[r²SCAN+rVV10] TlNaTe₂ (I4/m): volume per atom = 31.0 Å³/atom
[r2SCAN] ScBC (Cmcm): net magnetization = 0.00 μ_B/atom